DFT results

orthorhombic yttrium orthoferrite / PBE0 (remark: the highest polar mode's) / TO phonon at Γ 556 cm⁻¹
hexagonal terbium indate (P6_3cm, #185) / DFT-PBEsol / lattice constant a 6.294 Å / lattice constant c 12.230 Å; vs measured: a = 6.319, c = 12.295 Å (hexagonal YMnO3 type)